Simulation summary

Q: What does PET-MAD-S 1.6 (machine-learned potential) give for BaSr<sub>2</sub>Sc<sub>2</sub>S<sub>6</sub> (I4mm) (remark: doubtful: the cell and its end members may not have kept one structure)?
A: The alloy formation enthalpy from the Fmmm parent compounds Ba<sub>3</sub>Sc<sub>2</sub>S<sub>6</sub> and Sr<sub>3</sub>Sc<sub>2</sub>S<sub>6</sub> is -5.114 meV per atom.